Simulation summary

Within r2SCAN+rVV10, Th3O2S3 (I4/mmm) is found to have a density of 8.32 g/cm³, an energy above competing phases of 143 meV/atom, a cohesive energy of 7.14 eV/atom and a states at Fermi level of 0.56 per eV per atom. BaSi₂PN₅ (P2₁2₁2₁) was studied in r2SCAN+rVV10, where its density equals 4.48 g/cm³, its energy above competing phases equals 17 meV/atom and its cohesive energy equals 5.66 eV/atom. Mn4AsTe3 (P-43m) was studied in DFT-r2SCAN, where its density equals 4.81 g/cm³, its energy above competing phases equals 135 meV/atom, its cohesive energy equals 3.26 eV/atom and its states at Fermi level equals 0.51 per eV per atom. Within r2SCAN+rVV10, Sn₂K₂O₃ (R32) is found to have a density of 4.16 g/cm³, an energy above competing phases of 8 meV/atom and a cohesive energy of 4.10 eV/atom. In the lab, Sn2K2O3 (rhombohedral, R-3m) shows a density of 3.98 g/cm³.